DFT results

RuRh3Al4 (P4/mmm)
functional: rMS-RPBEl
mean density of states in a window of roughly ±0.2 eV centred on E$_F$: 0.215 states/eV per atom

trigonal Ni1 S2 (P$\bar{3}$m1)
functional: SG4
mean density of states in a window of roughly ±0.2 eV centred on E$_F$: 0.430 states/eV per atom
average v$_F$: 3.986 10⁵ m/s

rhombohedral Mn3 Si1 V2 (R$\bar{3}$m)
functional: PBEsol
mean density of states in a window of roughly ±0.2 eV centred on E$_F$: 1.317 states/eV per atom
DOS spin polarization near E$_F$: 38.39 %
G$_{Hill}$: 106.3 GPa
polycrystalline Young's modulus (Hill): 278.5 GPa
single-crystal elastic constant C11: 365.5 GPa
single-crystal elastic constant C12: 192.3 GPa

rhombohedral Ca1 Se1 Te1 Y1 (R3m)
functional: TPSS
mean density of states in a window of roughly ±0.2 eV centred on E$_F$: 0.403 states/eV per atom
average v$_F$: 5.651 10⁵ m/s

Ta4Mo (R-3m)
functional: r2SCAN
mean density of states in a window of roughly ±0.2 eV centred on E$_F$: 1.003 states/eV per atom

tetragonal Ga1 Ge1 V4 (P4/mmm), under biaxial strain of +1% in the (001) plane
functional: PBEsol
mean density of states in a window of roughly ±0.2 eV centred on E$_F$: 0.797 states/eV per atom
E(ε) − E(0): 2.894 meV/atom
mean in-plane stress σ$_∥$ (positive = tensile): 3.274 GPa

In5PAs2Sb2 (C2/m)
functional: LDA
mean density of states in a window of roughly ±0.2 eV centred on E$_F$: 0.532 states/eV per atom

cubic Mn1 Ni3 S4 (P$\bar{4}$3m), biaxially strained by -2.25% in the (110) plane, cell otherwise fixed
functional: HSE06
mean density of states in a window of roughly ±0.2 eV centred on E$_F$: 0.337 states/eV per atom
E(ε) − E(0): 9.481 meV/atom
mean in-plane stress σ$_∥$ (positive = tensile): -4.287 GPa

tetragonal Hf1 Si2 Ta1 (P4/mmm)
functional: LDA
mean density of states in a window of roughly ±0.2 eV centred on E$_F$: 0.609 states/eV per atom
average v$_F$: 5.218 10⁵ m/s

tetragonal Al2 Ir2 Ni1 Pt1 (P4mm)
functional: vdW-DF2
mean density of states in a window of roughly ±0.2 eV centred on E$_F$: 0.787 states/eV per atom

delta-WN, under biaxial strain of +2% in the (10$\bar{1}$0) plane
functional: PBEsol
mean density of states in a window of roughly ±0.2 eV centred on E$_F$: 0.528 states/eV per atom
average v$_F$: 6.986 10⁵ m/s
E(ε) − E(0): 20.29 meV/atom
mean in-plane stress σ$_∥$ (positive = tensile): 15.36 GPa

rhombohedral Ir3 Ni1 (R$\bar{3}$m)
functional: HSE06
mean density of states in a window of roughly ±0.2 eV centred on E$_F$: 0.590 states/eV per atom
DOS spin polarization near E$_F$: -3.31 %
highest spin magnetic moment among all atomic sites: 1.150 Bohr magnetons